| formula | symmetry | method | result |
|---|---|---|---|
| BaNiZr₂N₄ | Cmcm | r2SCAN | heat of formation -1.26 eV per atom |
| Ce₃Ti₂N₆ | I4/mmm | r2SCAN shifted to the HSE06 gap | static index of refraction (electronic only) 3.40; ε∞ 11.6; real part of the complex refractive index at 589 nm 3.28; Δn(λ → ∞) 0.041; Δn(589 nm) 0.175; lowest photon energy with direct absorption coefficient α_dir ≥ 1 μm⁻¹ 1.28 eV |
| Tl₃NpSn₂Te₆ | C2/m | r2SCAN+rVV10 | Tl 6s projected DOS at the Fermi level (states/eV per Tl atom) 0.14; Tl 6p projected DOS at the Fermi level (states/eV per Tl atom) 0.10; Np 6d projected DOS at the Fermi level (states/eV per Np atom) 0.60; Np 5f projected DOS at the Fermi level (states/eV per Np atom) 0.98; Sn 5s projected DOS at the Fermi level (states/eV per Sn atom) 0.58; Sn 5p projected DOS at the Fermi level (states/eV per Sn atom) 0.042 |
| skutterudite LaRu₄Sb₁₂ | - | r2SCAN | EFG asymmetry (Sb) 0.39; Sb quadrupolar coupling constant CQ (absolute value) 253 MHz; highest ν_NQR(Sb) 73.7 MHz |